Simulation summary

According to r²SCAN, K2RbScI6 in R3 (remark: without LO-TO splitting) has a highest phonon wavenumber at q = 0 (without LO–TO splitting) of 196 cm^-1. According to PET-OMat-S (machine-learned potential), V2WIn in P4/mmm (remark: without LO-TO splitting) has a highest phonon wavenumber at q = 0 (without LO–TO splitting) of 267 cm^-1. According to PET-OMAD-S (machine-learned potential), TiSi4TaC6 in P3m1 (remark: without LO-TO splitting) has a highest phonon wavenumber at q = 0 (without LO–TO splitting) of 844 cm^-1. At the MACE-MPA-0 (machine-learned potential) level, LaTaPO in P4/nmm (remark: without LO-TO splitting) shows a highest phonon wavenumber at q = 0 (without LO–TO splitting) of 434 cm^-1. At the GGA-PBEsol level, Fr4SeS5 in Cm (remark: without LO-TO splitting) shows a highest phonon wavenumber at q = 0 (without LO–TO splitting) of 454 cm^-1. At the PET-OMat-S (machine-learned potential) level, NiAl4Ga in P4/mmm (remark: without LO-TO splitting) shows a highest phonon wavenumber at q = 0 (without LO–TO splitting) of 310 cm^-1. According to GGA-PBEsol, EuLa2O4I in P4/mmm (remark: without LO-TO splitting) has a highest phonon wavenumber at q = 0 (without LO–TO splitting) of 513 cm^-1. According to rigid-ion Morse (force field), SrZnO2 in R-3m (remark: doubtful: it relaxed to a cell whose proportions differ from the given one's by over 8%; without LO-TO splitting) has a highest phonon wavenumber at q = 0 (without LO–TO splitting) of 792 cm^-1. According to rigid-ion Morse (force field), Sr2MnO3 in Immm (+1% uniaxial strain along [010], other dimensions held) (remark: doubtful: it relaxed to a cell whose proportions differ from the given one's by over 8%; without LO-TO splitting) has a highest phonon wavenumber at q = 0 (without LO–TO splitting) of 547 cm^-1. According to MACE-MPA-0 (machine-learned potential), LaNiRuSi2 in I-4m2 (remark: without LO-TO splitting) has a highest phonon wavenumber at q = 0 (without LO–TO splitting) of 329 cm^-1. At the rVV10 level, BiSb3S6 in Cm (at 1 GPa) (remark: without LO-TO splitting) shows a highest phonon wavenumber at q = 0 (without LO–TO splitting) of 277 cm^-1. At the GGA-PBEsol level, In2AlP2As in I-4m2 (remark: without LO-TO splitting) shows a highest phonon wavenumber at q = 0 (without LO–TO splitting) of 395 cm^-1. According to r²SCAN, FrPdO2 in Cmcm (remark: without LO-TO splitting) has a highest phonon wavenumber at q = 0 (without LO–TO splitting) of 611 cm^-1. At the r²SCAN level, In2Al2N3P in Cm (+1.5% strain along the [001] axis, no transverse cell relaxation) (remark: without LO-TO splitting) shows a highest phonon wavenumber at q = 0 (without LO–TO splitting) of 676 cm^-1. At the GGA-PBEsol level, Ga4B2As5Sb in P3m1 (remark: without LO-TO splitting) shows a highest phonon wavenumber at q = 0 (without LO–TO splitting) of 595 cm^-1. According to r²SCAN, Ba4SeTe3 in Cmmm (remark: without LO-TO splitting) has a highest phonon wavenumber at q = 0 (without LO–TO splitting) of 121 cm^-1. According to r²SCAN, Fe2P in I4/mcm (remark: without LO-TO splitting) has a highest phonon wavenumber at q = 0 (without LO–TO splitting) of 430 cm^-1. According to r²SCAN, CdMn2TiO6 in R3 (remark: without LO-TO splitting) has a highest phonon wavenumber at q = 0 (without LO–TO splitting) of 644 cm^-1. At the HSE12s level, Ca2AgIn in Fm-3m (remark: without LO-TO splitting) shows a highest phonon wavenumber at q = 0 (without LO–TO splitting) of 182 cm^-1. At the HSE06+D3 level, CaMgAsCl in R-3m (at 1.5 GPa) (remark: without LO-TO splitting) shows a highest phonon wavenumber at q = 0 (without LO–TO splitting) of 311 cm^-1. At the GGA-PBEsol level, BaSrCaFeO5 in Imm2 (P = 2 GPa) (remark: without LO-TO splitting) shows a highest phonon wavenumber at q = 0 (without LO–TO splitting) of 588 cm^-1. At the HSE06 level, Na2Al2OSe3 in C2 (remark: without LO-TO splitting) shows a highest phonon wavenumber at q = 0 (without LO–TO splitting) of 793 cm^-1. At the r²SCAN level, Mg2CuGaSe4 in I-42m (uniaxially strained by +1.6% along [110]) (remark: without LO-TO splitting) shows a highest phonon wavenumber at q = 0 (without LO–TO splitting) of 300 cm^-1. At the GGA-PBEsol level, MgSeO4 in I-4 (remark: without LO-TO splitting) shows a highest phonon wavenumber at q = 0 (without LO–TO splitting) of 885 cm^-1.